Calculated properties

When β-Bi2O3 (+0.5% (001) biaxial strain) is calculated with SCAN, the electron effective mass is 0.34 m_e. When MnP-type NiSi ([001]–[010] shear strain: +6.75%) is calculated with r²SCAN, the mean distance to the nearest neighbour is 2.265 Å, the shortest distance from Ni to its first shell of neighbours is 2.265 Å and the longest distance from Ni to its first shell of neighbours is 2.814 Å. We ran HSE on IrAgZnGa in F-43m and found that its volume is 14.8 Å³/atom. When ScNbN2 in P63/mmc is calculated with GGA-PBEsol, the volume is 10.6 Å³/atom. When intermetallic CrNi6Sn in P4/mmm is calculated with r²SCAN, the magnetic moment is 0.27 μB/atom. We ran HSE on L21 Ni2CuSn (at 4 gigapascals) and found that its density of states within about 0.2 eV of the Fermi level is 0.360 states/eV per atom and its mean Fermi velocity is 9.249 10⁵ m/s. We ran r²SCAN on intermetallic Y3ZrRh4 in P4/mmm and found that its lattice constant a is 3.350 Å, its lattice constant c is 13.86 Å, its density is 8.217 g/cm³, its mean distance to the nearest neighbour is 2.888 Å, its shortest distance from Y to its first shell of neighbours is 2.926 Å and its longest distance from Y to its first shell of neighbours is 3.494 Å. When BaBiCuTe3 (barium bismuth copper telluride) in Cmcm (at the lattice parameters of BaYCuTe3) is calculated with HSE, the calculated smallest direct gap is 1.703 eV and the median energy of the optical transitions is 3.815 eV. When UCo2Ge2 (uranium cobalt germanide) in I4/mmm (+1.6% (001) biaxial strain) is calculated with OFR2 (remark: doubtful: the run may have ended in a false, metastable or unconverged electronic or spin state), the magnetic moment is 0.05 μB/atom. When MgSiSe3 in C2/c is calculated with HSE, the calculated band gap is 2.32 eV. We ran r²SCAN+D3(BJ) on TiNb3S8 (titanium niobium sulfide) in P-3m1 and found that its reflectance at 589 nm is 38.31 %, its refractive index at 589 nm is 2.266, its extinction coefficient at 589 nm is 2.007, its refractive index at 193 nm is 1.736 and its extinction coefficient at 193 nm is 2.161. We ran GGA-PBEsol on Mn4Fe3Ni in I4/mmm (remark: without LO-TO splitting) and found that its highest zone-center phonon is 300 cm-1. When TaNi6Sb (tantalum nickel antimonide) in P4/mmm is calculated with WC (remark: doubtful: it includes the strain energy of another functional's geometry), the formation energy is -0.23 eV/atom. When Mg2Zn5O7 in Imm2 (Imm2 order with 29% unlike pairs) is calculated with r²SCAN, the hole mass (harmonic mean over directions) is 0.787 m_e. We ran SevenNet-l3i5 (machine-learned potential) on Rb4MoS4 (rubidium molybdenum sulfide) in P-43m ([110]–[001] shear strain: +2.4%) and found that its energy relative to the unstrained cell is 0.223 meV/atom and its shear stress is 0.087 GPa. When intermetallic YCrGa5 in P4/mmm (FM) is calculated with rMS-RPBEl, the calculated band gap is 0.00 eV.